- Pb5SSeTe3 in No. 160: MACE-MPA-0 (machine-learned potential) (remark: doubtful: it relaxed to a cell whose proportions differ from the given one's by over 8%) formation energy -0.3 eV atom⁻¹
- La2ScAlSe6 in No. 225: DFT (r2SCAN) ρ_calc 5.462 g/cm^3, mean NN distance 2.668 Å, a-axis lattice constant 10.01 Å, average of the 6 shortest interatomic distances from the Sc site 2.568 Å
- ZrRhGa in No. 189: r2SCAN+SOC average volume per atom 17 Å3/atom
- AlRhH6 in No. 166: DFT (PBEsol) (remark: without LO-TO splitting) highest-frequency Γ mode without LO–TO splitting 1972 cm⁻¹
- CrAl3 in I4/mmm, +2% uniaxial strain along [001]: DFT (PBEsol) (remark: not the ground state) strain energy E_s 3.231 meV/atom, uniaxial stress (tension positive) 3.733 GPa
- V2WSiGe5 in No. 1: r2SCAN+rVV10 D(E) averaged from about 0.2 eV below to about 0.2 eV above E_F 0.438 states/eV per atom
- BaCuSeF in P4/nmm: DFT (PBEsol) average volume per atom 20 Å3/atom
- Ti2Mn2Ir2AlGe in No. 115: DFT (r2SCAN) formation energy -0.6 eV atom⁻¹
- ZrCo5 in No. 216: hybrid DFT (HSE06) formation energy -0.2 eV atom⁻¹
- C6H2Cl2O4 in No. 14, at 3 gigapascals: r2SCAN+D3(BJ) electron effective mass 2.69 m0
- Cr3PtAu4 in No. 10, +1.2% uniaxial deformation along [100]: DFT (PBEsol) a-axis lattice constant 5.661 Å, b lattice parameter 3.898 Å, lattice parameter c 5.632 Å, ρ_calc 15.22 g/cm^3, mean NN distance 2.770 Å, shortest center-to-vertex distance in the Pt coordination polyhedron 2.797 Å
- MnZnF4 in P-1: DFT (r2SCAN) (remark: not the ground state) average volume per atom 12 Å3/atom